Simulation summary

With CCSD(T)//ωB97X-D3(BJ), we obtain for the gas-phase oxidative addition RhCp(CO) + CH3OH → RhH(CH3O)Cp(CO) (remark: the same calculation in ωB97M-V missed its lab check on activation energies; its basis overbinds saddles with such heavy atoms, so the barrier is probably too low) an enthalpy of activation at 298 K (singlet pathway, from separated reactants) of -5.9 kJ mol⁻¹.

With ωB97M-V//ωB97X-D3(BJ), we obtain for the gas-phase DEA reaction SeO2 + e⁻ → SeO⁻ + O (remark: not checked against measurements) a thermochemical reaction threshold ΔE(0 K) of 2.53 eV.

With transition-state theory on PBEsol with r2SCAN+rVV10's prefactor, we obtain for a single Rh adatom on bare β-Si3N4(0001) (remark: the same calculation in r2SCAN+rVV10 missed its lab check on barriers; the surface is metastable, as it has a lower form) a single-path hopping rate in the most favorable direction at 25 °C of 6.7e-28 s⁻¹, a single-path hopping rate in the most favorable direction at 100 °C of 7.2e-20 s⁻¹, a single-path hopping rate in the most favorable direction at 250 °C of 1e-10 s⁻¹ and a single-path hopping rate in the most favorable direction at 400 °C of 1.2e-05 s⁻¹.

Calculations on tetrakis(ethylmethylamido)hafnium adsorbed on a full inhibitor layer of ethanol (bound by EtOH → C2H5O* + ½ H2; 6.7 per nm²) on bare W(110) (1.48 nm² cell) with rev-vdW-DF2//r2SCAN+rVV10 (remark: not checked against measurements) yield a molecular ΔE_ads (negative for binding) of -0.66 eV.

With transition-state theory with Eckart tunneling on ωB97M-V//ωB97X-D3(BJ), we obtain for the gas-phase oxidative addition of Si2H6 to RhCl(CO)2 to form Rh(SiH3)2Cl(CO)2 (remark: this method missed its lab check on rates; in ωB97M-V at 300 °C it's limited by collisions, so only an upper bound; overstated, as the saddle lies below the reactants; may be far slower at low pressure) a log10 k_HPL at 100 °C (k in cm³/molecule/s) of -9.5, a log10 k_HPL at 200 °C (k in cm³/molecule/s) of -9.4, a log10 k_HPL at 300 °C (k in cm³/molecule/s) of -9.5 and a log10 k_HPL at 400 °C (k in cm³/molecule/s) of -9.7.

Calculations on Al(N(CH3)2)Cl2 adsorbed on Al-terminated θ-CuAl2(001) with detailed balance with unit sticking on rev-vdW-DF2 (remark: this method missed its lab check on binding energies) yield a log10 k_des(200 °C) in s⁻¹ of -5.3, a log10 k_des(300 °C) in s⁻¹ of -1.2 and a log10 k_des(400 °C) in s⁻¹ of 1.6.

Calculations on a Ga atom (neighbours O at 1.87, 1.90, 1.92 and 2.02 Å; H at 1.67 Å; nearest metal Zn at 2.92 Å; 1.68 Å from the defect) at an O vacancy holding one H (charge +1; as H on metal; the missing O was bonded to 3 In and 1 Ga; nearest metals Ga at 1.7 Å, In at 2.3 Å, In at 2.6 Å, In at 2.7 Å and In at 3.3 Å) in amorphous indium gallium zinc oxide with an atomic ratio of In:Ga:Zn = 3:1:1 with r2SCAN ΔSCF (remark: not checked against measurements; a learned potential made the glass; without the cell's charged background, about 0.2 eV higher per unit of positive charge) yield a Ga 2p core-level binding energy shift relative to the Ga average in the defect-free film of -0.06 eV.

With CCSD(T)//ωB97X-D3(BJ), we obtain for the gas-phase dissociative electron attachment e⁻ + NiCpH → NiCp⁻ + H (remark: not checked against measurements; a ground state's spin is unsure) a thermochemical reaction threshold ΔE(0 K) of 2.03 eV.

With r²SCAN, we obtain for an H atom (no metal; nearest O at 2.12 and 2.59 Å) with the most spin in its sphere at interstitial H (charge 0; as unbonded H; nearest metals Ga at 2.2 Å, Ga at 2.9 Å, Ga at 3.0 Å, Ga at 3.1 Å and Ga at 3.1 Å) in amorphous ternary oxide containing indium and gallium in a mole ratio of 1 to 5 (remark: a learned potential made the glass; this form is never the stable one in HSE06) a ¹H Fermi contact hyperfine coupling of 1239 MHz, a principal ¹H hyperfine coupling constant of least magnitude of 1234 MHz, a ¹H A-tensor principal value (middle by absolute value) of 1238 MHz and a ¹H hyperfine coupling tensor principal component (largest in magnitude) of 1244 MHz.

With optB88-vdW//rev-vdW-DF2, we obtain for the reaction Ir(MeCp)(cod)(g) + 28 H2O(g) → Ir(s) + 14 CO2(g) + 75/2 H2(g) (cod: 1,5-cyclooctadiene) (remark: this method missed its lab check, putting depositions too far uphill) an electronic energy change of the reaction, ΔE of 11.43 eV, a reaction free energy at 200 °C with each gas at 1 bar of -6.92 eV, a reaction free energy at 300 °C with each gas at 1 bar of -9.36 eV and a reaction free energy at 400 °C with each gas at 1 bar of -11.90 eV.

With r2SCAN+rVV10, we obtain for trisilylamine adsorbed on fluorinated α-Al2O3(0001), with 15.3 bridging F per nm² (intact molecule, surface coverage 0.73 nm^-2) a slab deformation energy of 0.00 eV, a ΔE_def of the adsorbate of 0.03 eV, an interaction energy between the distorted adsorbate and distorted surface of -0.42 eV and an adsorption energy contribution from nonlocal vdW correlation of -0.32 eV.

Calculations on O vacancy in amorphous In–Ga–O with a cation ratio In:Ga of 2:1 with HISS (remark: a learned potential made the glass; not checked against measurements) yield a std. dev. over samples of the long-range hopping barrier from the deepest site, charge +2 of 0.25 eV.

Calculations on polar orthorhombic (Pca21) HfO2 with Al on 6.25% of the cation sites, compensating vacancies on 1.56% of the O sites and uncompensated vacancies on 3.12% of the O sites (stress-free, one quasi-random Hf30Al2O61 cell, single domain, axis 1 the long one and 3 along the polarization as counted from fluorite) with HSE06 (remark: not checked against measurements) yield a piezoelectric tensor component e33 of -1.05 C/m², a piezoelectric tensor component e31 of -1.28 C/m², a piezoelectric tensor component e32 of -1.00 C/m², a piezoelectric tensor component e15 of -0.20 C/m² and a piezoelectric tensor component e24 of 0.78 C/m².

With r2SCAN with HSE06 band edges + a polaron self-interaction correction, we obtain for a La-on-Al substitution (LaAl) in scandium aluminum nitride ScAl7N8 (space group Cm) (ordered alloy, 2a site coordinated by 4 N at an average distance of 1.91 Å, under the growth conditions most favorable for this defect, Δμ_La = -0.42 eV and Δμ_Al = -0.59 eV relative to the elemental phases) (remark: the host itself is unstable; the chemical potentials are unsure; not converged with the cell's size; not checked against measurements) a defect formation energy of the +1 charge state for EF at the valence band edge of 1.52 eV.

Calculations on the etch step (*Si)3Si(OH) + H2O(g) → (*Si)2Si(OH)2 + *SiH (H2O breaking the Si-Si back bond) on H-Si(111) surface with each top Si atom singly terminated (supercell cross-section 1.15 nm²) with r2SCAN+rVV10 (remark: its k-points omit Γ, so the gap may be too wide) yield a HOMO level of the slab before the etch step (E_vac = 0) of -4.98 eV and an energy of the lowest unoccupied state of the initial slab, referenced to vacuum of -3.56 eV.

Calculations on a single Ca adatom on suspended graphene containing a triple vacancy with HSE06+rVV10 on r2SCAN+rVV10 geometries (remark: not checked against measurements; leaving the opening costs more) yield a cross-layer diffusion barrier starting at the landing site of 2.04 eV.

Calculations on a Co-on-Al substitution (CoAl) in wurtzite AlN (charge state 0, 4 unpaired spins, defect concentration 1e20 cm⁻³, isotropic average) with HSE06 (partly with r2SCAN force constants) + T-matrix and Boltzmann transport (remark: the same calculation in r2SCAN missed its lab check; leaves out scattering by the defect's spin or reorientation) yield a lattice contribution to thermal conductivity at 300 K including boundary scattering with Lb = 20 nm of 29.9 W/(m·K), a lattice contribution to thermal conductivity at 300 K including boundary scattering with Lb = 100 nm of 63.0 W/(m·K) and a lattice contribution to thermal conductivity at 300 K including boundary scattering with Lb = 1000 nm of 107 W/(m·K).

With B2GP-PLYP-D3(BJ)//ωB97X-D3(BJ), we obtain for the reaction BiOCl(g) + e⁻ → BiO⁺(g) + Cl⁻(g) + e⁻ (remark: not checked against measurements) a thermochemical reaction threshold ΔE(0 K) of 7.35 eV.

With HSE06 (relaxed in HSE06), we obtain for a peroxide defect formed by hole self-trapping (charge state +2) in amorphous In-Ga-Zn-O (In:Ga:Zn = 2:1:2) (remark: a learned potential made the glass; not checked against measurements, and a related check on crystals missed) a standard deviation over sites at the top of the valence band of the effective correlation energy U of 0.35 eV.

Calculations on the breakup of the free negative ion SiF2(NiPr2)⁻ into SiF(NiPr2) and F⁻ fragments with ωB97M-V//ωB97X-D3(BJ) (remark: not checked against measurements) yield a D(0 K) of 2.88 eV.

With PBEsol + Landauer transport, we obtain for the a fault with a vector of about [0.44 -0.38 0.5], which began as the Ni-rich antiphase boundary on (2 1 0) with displacement vector 1/2[1 -1 1] in CsCl-type NiAl (remark: the same calculation in r2SCAN missed its lab check on pure metals' clean boundaries; it slid to another displacement vector as it relaxed) a resistance-area product of 0.339 fΩ m², an average electron reflection coefficient of 25.7 % and a Landauer conductance divided by cross-sectional area of 0.7581 ×10¹⁵ S/m².

Calculations on interstitial hydrogen in amorphous indium gallium zinc oxide (In:Ga:Zn = 1:2:1) (q = +1, hydroxyl site: O coordinated by Ga (1.89 Å), Ga (1.97 Å), next O 1.85 Å away from H) with r²SCAN (remark: a learned potential made the glass; this method's wavenumbers just missed their lab check) yield an O-H stretching vibration wavenumber without anharmonic correction of 3374 1/cm, a bond length d(O-H) of 0.984 angstrom and a Bader charge of H of 0.61 e.

Calculations on an O atom (bonded to 4 In; 2.62 Å from the defect) at an O vacancy (charge +2; the missing O was bonded to 3 In and 1 Zn; nearest metals In at 2.2 Å, In at 2.6 Å, Zn at 2.7 Å, In at 2.7 Å and In at 3.3 Å) in amorphous In-Ga-Zn oxide (In:Ga:Zn = 2:1:1) with HSE06 on r2SCAN geometries (remark: such values missed their lab check; a learned potential made the glass; includes a lasting rearrangement of the glass) yield a ¹⁷O C_Q of 3.14 MHz.

With harmonic transition-state theory on rev-vdW-DF2, we obtain for the reaction NHN* → NH* + N* on Ni(111) (remark: this method missed its lab check on barriers) a log10 of the forward rate coefficient in s⁻¹ at 200 °C of 5.5, a log10 of the forward rate coefficient in s⁻¹ at 300 °C of 6.6, a log10 of the forward rate coefficient in s⁻¹ at 400 °C of 7.4 and a log10 kb (s⁻¹ per site, unit coverages) at 300 °C of -4.1.